Simulation summary

According to DFT (PBE), monoclinic Al2GaInO6 (Cm) has an effective mass of electrons of 0.28 m₀.
According to PET-OMat-S (machine-learned potential), rhombohedral Hg2ZnK3Sb3 (R32) has a formation energy from the elements of -0.35 eV/atom.
According to DFT (PBEsol), Ga substituting for Ge (site 3 of 5) in Ge5Si11 (Pm) (1 in 10) has a substitution energy E_sub of 0.39 eV.
According to MACE-MPA-0+D3(BJ) (machine-learned potential), monoclinic Y2GeSiO7 (Cm) has a volume of 13.7 Å^3/atom.